First-principles data

According to hybrid DFT (HSE06), a Te atom occupying a S lattice site (Te(S)) in a sheet of InGeS3 (with 16.7% tellurium) (remark: doubtful) has a VBM depth below vacuum of 6.61 eV. At the DFT (PBEsol) level, a neutral S vacancy (V(S)) (site 5 of 6) in a sheet of Sb3AsS6 (40-atom host supercell) (remark: doubtful) shows a VBM depth below vacuum of 5.29 eV. At the DFT (r2SCAN) level, the (11-20) face of InAlAsSb [P3m1, No. 156] (4.3 Å thin film) shows a VBM depth below vacuum of 5.53 eV. According to hybrid DFT (HSE06), a (110) thin film of TiNiGe (titanium nickel germanide) (approximately 8 Å thick, indexed in the ordered unit cell, with Si on the outermost Ge sites) has a VBM depth below vacuum of 4.14 eV. At the DFT (r2SCAN) level, the (010) face of Pb5SSe2Te2 [C2/m, No. 12] (6.6 Å thin film) shows a VBM depth below vacuum of 4.38 eV. At the DFT-LDA level, the (100) face of Li2SnO3 (lithium tin oxide) [Cmc21, No. 36] (5.0 Å thin film) shows a VBM depth below vacuum of 6.52 eV. According to DFT (PBEsol), the (010) surface of Ga3P2As [Cc] (11.7 Å film) has a VBM depth below vacuum of 5.16 eV. According to DFT (r2SCAN), the (100) face of OsSbTe [P21/c, No. 14] (12.1 Å thin film) has a VBM depth below vacuum of 4.86 eV.